{"formula": "Ag₂BeSiS₄", "sg": "I4̄", "xc": "r²SCAN", "high-frequency dielectric constant ε_∞ (r2SCAN)": 5.86}
{"formula": "HgZn₃Te₄", "sg": "Pmn2₁", "xc": "r²SCAN", "high-frequency dielectric constant ε_∞ (r2SCAN)": 8.55}
{"formula": "RuGa₂", "sg": "Fddd", "xc": "r²SCAN", "high-frequency dielectric constant ε_∞ (r2SCAN)": 24.88}
{"formula": "CaHg₂Se₂S", "sg": "Cmc2₁", "xc": "r²SCAN", "high-frequency dielectric constant ε_∞ (r2SCAN)": 8.33}
{"formula": "MgHg₂Te₃", "sg": "Imm2", "xc": "r²SCAN", "high-frequency dielectric constant ε_∞ (r2SCAN)": 9.51}
{"formula": "FeB2", "sg": "Pnma", "xc": "r²SCAN", "high-frequency dielectric constant ε_∞ (r2SCAN)": 30.35}
{"formula": "SrWN₃", "sg": "P2₁/c", "xc": "r²SCAN", "high-frequency dielectric constant ε_∞ (r2SCAN)": 7.30}
{"formula": "CuZn₂AlSe₄", "sg": "I4̄2m", "xc": "r²SCAN", "high-frequency dielectric constant ε_∞ (r2SCAN)": 6.71}
{"formula": "defect chalcopyrite zinc gallium telluride", "xc": "r²SCAN", "high-frequency dielectric constant ε_∞ (r2SCAN)": 8.92}
{"formula": "MgCdSn₂P₄", "sg": "I4̄", "xc": "r²SCAN", "high-frequency dielectric constant ε_∞ (r2SCAN)": 9.22}
{"formula": "Ca₃PbSe₄", "sg": "Pmmm", "xc": "r²SCAN", "high-frequency dielectric constant ε_∞ (r2SCAN)": 6.79}
{"formula": "Na₃GeTaSi₃O₁₂", "sg": "Ia3̄", "xc": "r²SCAN", "high-frequency dielectric constant ε_∞ (r2SCAN)": 3.26}